{"compound": "tetragonal (P4mm) PbZr0.5Ti0.5O3(001) sandwiched between short-circuited Pd(001) electrodes", "system": "17 cation planes thick, ending in (Zr,Ti)O2, ordered alloy, fcc Pd strained to fit the film, abrupt single-domain model, at the interface that the polarization points toward", "method": "r2SCAN+rVV10", "remark": "not checked against measurements", "density of atomic contacts across the interface between film-side Ti and electrode-side Pd [per nm²]": 12.6, "length of the shortest contact between titanium in the film and palladium in the electrode [Å]": 2.84, "average length of interfacial contacts between Ti atoms of the film and Pd atoms of the electrode [Å]": 2.84}
{"compound": "amorphous InGaZnO4 with 6.9 OH/nm²", "system": "band of the rock of CH3 bonded to Al (the higher in wavenumber of 2 such; 2 modes per cell) at the reacting site after the step O-H* + AlMe3 → O-AlMe2* + CH4, computational cell 1.2 nm² in area", "method": "DFT-PBEsol", "remark": "not checked against measurements; one small patch, and a learned potential made the glass; the product may have lower forms; rough, from few k-points", "total in-plane IR intensity per cell (both components added) [km/mol]": 250}
{"compound": "alpha-Al2O3", "system": "Cu interstitial adjacent to a Mg dopant on an Al site, minimum-energy configuration at every charge state", "method": "DFT-HSE06", "remark": "the supercell may bias an open shell's anisotropy; not checked against measurements", "variation in defect formation energy with Fermi level at the top of the valence band, charge state +1, isotropic volume change of -1.5% [meV]": 334, "variation in defect formation energy with Fermi level at the top of the valence band, charge state +1, isotropic volume change of +1.5% [meV]": -326, "formation enthalpy change of the defect in charge state +1 with -2% equibiaxial strain in the (001) plane, Fermi energy at the valence-band edge [meV]": 436, "formation enthalpy change of the defect in charge state +1 with +2% equibiaxial strain in the (001) plane, Fermi energy at the valence-band edge [meV]": -176, "strain-induced shift in formation energy for the lowest-energy defect orientation, uniaxial stress along [100], -1% strain, q = +1, EF = E_VBM [meV]": 54, "strain-induced shift in formation energy for the lowest-energy defect orientation, uniaxial stress along [100], +1% strain, q = +1, EF = E_VBM [meV]": -65}
{"compound": "a shorted capacitor of polar (Pca21) HfO2 (111) between Ru(0001) electrodes", "system": "6 cation planes thick, hcp Ru strained to fit the film, abrupt single-domain model, polarization counted from cubic fluorite, with 1/2 F added for each outermost cation at its top interface, polarized toward the top interface, at the interface that the polarization points away from", "method": "r2SCAN+rVV10", "remark": "not checked against measurements", "film–electrode spacing, measured from the outermost cations to the first electrode plane [Å]": 2.90, "interface-plane rumpling on the electrode side [Å]": 0.14, "net Bader charge on the half of the electrode adjacent to the interface [e/nm²]": 1.30, "⟨q_Bader⟩ of the film's outermost O atoms [e]": -1.24, "height of the film's outermost O atom relative to its last cation plane [Å]": 0.99}
{"compound": "the gas-phase protolysis SiF2(CH3)2 + HF → SiF3CH3 + CH4", "method": "transition-state theory with Eckart tunneling on ωB97M-V//ωB97X-D3(BJ)", "remark": "this method missed its lab check on rates", "high-pressure-limit log₁₀(reaction efficiency per collision) at 100 °C": -22.6, "high-pressure-limit log₁₀(reaction efficiency per collision) at 200 °C": -18.8, "high-pressure-limit log₁₀(reaction efficiency per collision) at 300 °C": -16.2, "high-pressure-limit log₁₀(reaction efficiency per collision) at 400 °C": -14.4}
{"compound": "amorphous In-Zn-O with In:Zn = 2:1", "system": "O atom (bonded to 3 In and 1 Zn; 3.60 Å from the defect) at interstitial H (charge -1; as a hydroxyl; nearest metals Zn at 2.5 Å, Zn at 2.6 Å, In at 2.7 Å, In at 2.8 Å and In at 2.9 Å)", "method": "DFT-r2SCAN", "remark": "such values missed their lab check; a learned potential made the glass; metals trap two of the electrons, and in HSE06 such forms are almost never as stable as charge +1; includes a lasting rearrangement of the glass", "¹⁷O quadrupolar coupling constant C_Q [MHz]": 2.34, "electric-field-gradient (EFG) asymmetry η": 0.55}
{"compound": "Ir(CH2CHCH2)(CO)3* → Ir(CH2CHCH2)(CO)2* + CO* on CH2CHCH2-precovered Ir(111) (3.1 CH2CHCH2/nm²)", "system": "slab area 1.61 × 10⁻¹⁴ cm² per cell", "method": "rev-vdW-DF2", "remark": "this method missed its lab check on clean surfaces' barriers; the clean surface's value is doubtful; it binds differently on the clean surface", "change in transition-state energy from the clean surface, with both energies relative to the gas [eV]": 0.91}
{"compound": "oxidative reaction of HOCl with the Si–H bond of the silicon model cluster SiH(SiH3)2–H in aqueous medium", "system": "3 additional explicit water molecules, 1 M etchant, single-step oxidation", "method": "ωB97M-V/SMD//B3LYP-D4", "remark": "this method missed its lab check; only the oxidant's O transfer was searched, and its Cl transfer may be much faster", "log10 of the per-bond transition state theory rate in s⁻¹ at 25 °C in 1 M etchant": -11.9, "base-10 logarithm of the second-order rate constant per bond in L/(mol·s) from the Eyring equation at 25 °C and infinite dilution": -11.9}
{"compound": "rhombohedral Bi2Se3", "system": "P dopant on a Bi site", "method": "DD-RSH-CAM", "remark": "this method missed its lab check", "only stable charge state [e]": 0.00}
{"compound": "monoclinic HfO2", "system": "O self-interstitial adjacent to a Zr dopant on a Hf site, charge +1, spin 1/2, about C1 symmetry, nucleus: Hf with 8 O at 2.06 to 2.58 Å, 2.58 Å from the atom with the most spin", "method": "DD-PBE0 on HSE06 geometries", "remark": "this charge is never the stable one; the isotropic part lacks core polarization", "¹⁷⁷Hf isotropic hyperfine parameter a_iso [MHz]": -4.61, "axial part (A∥ − A_iso)/2 of the ¹⁷⁷Hf hyperfine tensor [MHz]": -0.18}
{"compound": "alpha-Ge", "system": "O interstitial adjacent to a N substitutional, spin magnetic moments of 0 and 1 μB in charge states +1 and 0, respectively", "method": "HISS", "remark": "such values missed their lab check", "reorganisation energy λ for q = +1, starting at the q = 0 equilibrium geometry [eV]": 0.39, "reorganisation energy λ for q = 0, starting at the q = +1 equilibrium geometry [eV]": 0.43}
{"compound": "Si vacancy with 2 N in place of 2 C beside it near the interface of SiO2 on the polar faces of 4H-SiC", "system": "d = 3.2 Å into 4H-SiC, interface 1: SiO2/Si-face 4H-SiC(0001)", "method": "HISS", "remark": "one site in one model; the same calculation in HSE06 missed its lab check", "-1/-2 CTL referenced to the 4H-SiC VBM [eV]": 2.65}